Computed values

Task: estimate the r²SCAN result for the (11-20) facet of CuInSe2 (copper indium diselenide) (No. 160) (6.1 Å slab).
Answer: calculated smallest direct gap 0.512 eV
Experimentally, bulk CuInSe2 (chalcopyrite, I-42d) has a band gap of 1.02 eV.

Q: What does HSE03 give for an isolated sheet of BiSbTe3 (No. 12) (1-layer slab)?
A: The calculated band gap is 1.07 eV.

Task: estimate the WC result for the (110) surface of Ba2ZnMoO6 (Fm-3m) (5.8 Å film).
Answer: electron affinity 3.01 eV

Task: estimate the EAM (force field) result for FeCoPd4 (Cm).
Answer: bulk modulus 185 GPa

Q: What does revTPSS give for the (100) Ga2AlAsSb2 surface (No. 44) (8.6 Å slab)?
A: The electron affinity is 4.14 eV.

Q: What does PBEsol give for the (11-20) surface of Mg2SSe (P3m1) (8.3 Å film)?
A: The ionization energy is 6.19 eV.

Task: estimate the PBEsol result for the (100) facet of vanadium niobium oxide VNbO4 (No. 119) (5.8 Å slab).
Answer: net moment 0.25 μB/atom

Q: What does PBEsol give for the (001) intermetallic NiFe surface (No. 51) (4.3 Å slab)?
A: The net moment is 1.77 μB/atom.